compound, case, functional, Hirshfeld spin population on the phenoxo ligand
gaseous GaCl2(OPh)⁺, "doublet, cation of: dichloro(phenoxo)gallium", ωB97X-D3(BJ), 0.98
gaseous SnMe3(OPh)⁺, "doublet, cation of: trimethyl(phenoxo)tin", ωB97X-D3(BJ), 0.99